4H-SiC, boron-vacancy pair (B_C–V_C), 4H polytype, charge 0, spin 1/2, on the quasi-cubic site of C and the quasi-cubic site of C, about C1 symmetry, nucleus: C with 4 Si at 1.85 to 1.89 Å, 1.85 Å from the atom with the most spin; r²SCAN on HSE06 geometries; Voronoi atomic spin population ρ 0.038 electrons
diamond cubic Si, hafnium interstitial (Hf_i), charge 0, spin 1, about C3v symmetry, nucleus: Si with 4 Si at 2.35 to 2.36 Å, 5.95 Å from the atom with the most spin, mean of 6 alike; PBEsol on HSE06 geometries (remark: the ground state is unsure; sensitive to the k-mesh); Voronoi atomic spin population ρ 0.010 electrons
monoclinic HfO2 (P21/c), hafnium self-interstitial (Hf_i), charge -1, spin 1/2, about C1 symmetry, nucleus: Hf with 7 O at 2.03 to 2.27 Å, 5.09 Å from the atom with the most spin; PBEsol on HSE06 geometries; Voronoi atomic spin population ρ 0.014 electrons
quartz (SiO2) (P3221), substitutional copper on the silicon site (Cu_Si), charge +1, spin 2, about C2 symmetry, nucleus: Si with 4 O at 1.59 to 1.69 Å, 3.36 Å from the atom with the most spin, mean of 2 alike; r²SCAN on HSE06 geometries (remark: a lower, rearranged state exists); Voronoi atomic spin population ρ -0.012 electrons